Calculations on HfN5Ti2V2 [R-3m] (uniaxially strained by -0.8% along [0001]) with DFT-r2SCAN yield an a-axis lattice constant of 3.036 Å, a lattice constant c of 36.02 Å, a crystallographic density Dx of 7.730 g cm⁻³, a mean nearest-neighbour distance of 2.109 Å, a shortest center-to-vertex distance in the Hf coordination polyhedron of 2.173 Å and a d_max from Hf to its first coordination shell of 2.173 Å.

Calculations on Al5Rh2Ru3 [P4/mmm] (+2% equibiaxial strain in (100)) with SevenNet-0 (machine-learned potential) yield an energy difference ΔE with respect to the unstrained lattice of 7.745 meV per atom and an avg. in-plane stress (+ = tension) of 4.441 GPa.